DFT results

formula	space group	system	measured	method	result
MnBeZn₁₄Ge₁₆As₂₄P₈	P1	-	-	r²SCAN	magnetization M 0.00 μB/atom
Zr₂Mo₃C₅	P6̄m2	(101̄0) surface plane	-	r²SCAN	surface formation energy 2.75 J/m2
Mg₄Po₃Se	I4̄2m	elements: metals	-	r²SCAN	lowest energy change on exchanging the positions of two dissimilar atoms 4.54 eV
ZrGeSi	I4₁/amd	(107) surface plane	-	r²SCAN	workfunction 4.25 eV
Li₁₂Al₁₃O₂₆	P1̄	(010) surface plane	-	r²SCAN	surface formation energy 1.61 J/m2
monoclinic As₂Se₃	P2₁/c	start: r²SCAN	optical gap = 2.1 eV (crystalline, absorption energy)	GW (G0W0@r2SCAN)	computed electronic band gap 2.17 eV
Cd4TeSe3	I-42m	-	-	r²SCAN	magnetization M 0.00 μB/atom
BaGe	P2₁/c	-	-	r²SCAN	density 5.30 g/cm³; formation energy ΔE_cp relative to the most competing phases 61 meV per atom; cohesive energy (E_coh) 3.61 eV atom⁻¹
Co₂Pt₆B	Fm3̄m	-	-	r²SCAN	magnetization M 0.00 μB/atom
MnCoNiGe	F4̄3m	-	-	r²SCAN	shear modulus μ 85 GPa; modulus of elasticity in tension 219 GPa
Li₃GaGeSe₅	Cc	-	-	r2SCAN+rVV10	volume per atom 23.3 Å^3/atom
CmGa₁₅As₁₆	I4̄3m	-	-	r²SCAN	volume per atom 23.5 Å^3/atom